transition-state theory on RPBE//r²SCAN+rVV10 run on Si(110) with a monolayer of H (one on each outermost Si atom), etch step (*Si)(*SiH)2Si(CH3) + HF(g) → (*Si)(*SiH)SiF(CH3) + *SiH2 (HF breaking the Si-Si chain bond), 1.25 nm² surface cell (remark: r2SCAN+rVV10 missed its lab check on barriers) finished: log10 of the rate of crossing the barrier in s⁻¹ (from the gas at 1 Torr, per free site, 25 °C) = -32.9, log10 of the rate of crossing the barrier in s⁻¹ (from the gas at 1 Torr, per free site, 250 °C) = -17.8, log10 of the rate of crossing the barrier in s⁻¹ (from the gas at 1 Torr, per free site, 600 °C) = -9.6
transition-state theory on rev-vdW-DF2//r²SCAN+rVV10 run on α-cristobalite SiO2(101) with a single-silanol density of 4.9 nm⁻², reaction O-SiMe(OMe)2* + H2O → O-SiMe(OH)(OMe)* + MeOH (co-reactant's ligand exchange; following O-H* + SiMe(OMe)3 → O-SiMe(OMe)2* + MeOH; the grafted Si is bonded to one O of the surface), 1.63 nm² supercell (remark: r2SCAN+rVV10 missed its lab check on barriers; a higher saddle may lie on the way) finished: log10 of the rate of crossing the barrier in s⁻¹ (from the gas at 1 Torr, per free site, 100 °C) = -5.5, log10 of the rate of crossing the barrier in s⁻¹ (from the gas at 1 Torr, per free site, 200 °C) = -4.3, log10 of the rate of crossing the barrier in s⁻¹ (from the gas at 1 Torr, per free site, 300 °C) = -3.5, log10 of the rate of crossing the barrier in s⁻¹ (from the gas at 1 Torr, per free site, 400 °C) = -2.9, log10 of the rate constant of crossing the barrier in s⁻¹ (from the adsorbed state, 100 °C) = -3.0, log10 of the rate constant of crossing the barrier in s⁻¹ (from the adsorbed state, 200 °C) = -0.1
transition-state theory on r²SCAN+rVV10 run on bare p(2×2) reconstruction of Ge(100), dimers buckled, reaction N2H4 → NHNH2* + H* (dissociative adsorption), 1.28 nm² surface cell (remark: this method missed its lab check on barriers) finished: log10 of the rate of crossing the barrier in s⁻¹ (from the gas at 1 Torr, per free site, 400 °C) = 3.6, log10 of the rate constant of crossing the barrier in s⁻¹ (from the adsorbed state, 100 °C) = -1.7, log10 of the rate constant of crossing the barrier in s⁻¹ (from the adsorbed state, 200 °C) = 1.3, log10 of the rate constant of crossing the barrier in s⁻¹ (from the adsorbed state, 300 °C) = 3.2, log10 of the rate constant of crossing the barrier in s⁻¹ (from the adsorbed state, 400 °C) = 4.5
transition-state theory on ωB97M-V//r²SCAN+rVV10 run on β-Si3N4(0001) surface terminated with 6.0 F and 6.0 NH per nm², ligand transfer F* + AlCl2(CH3) → Cl* + AlFCl(CH3), which hands Cl to a top Si atom (originally bonded to 3 N and 1 F), 1.50 nm² surface cell (remark: r2SCAN+rVV10 missed its lab check on barriers; a higher saddle may lie on the way; a lower path may exist) finished: log10 of the rate of crossing the barrier in s⁻¹ (from the gas at 1 Torr, per free site, 150 °C) = -7.7, log10 of the rate of crossing the barrier in s⁻¹ (from the gas at 1 Torr, per free site, 250 °C) = -6.2, log10 of the rate of crossing the barrier in s⁻¹ (from the gas at 1 Torr, per free site, 350 °C) = -5.2, log10 of the rate constant of crossing the barrier in s⁻¹ (from the adsorbed state, 150 °C) = -5.7, log10 of the rate constant of crossing the barrier in s⁻¹ (from the adsorbed state, 250 °C) = -2.2, log10 of the rate constant of crossing the barrier in s⁻¹ (from the adsorbed state, 350 °C) = 0.1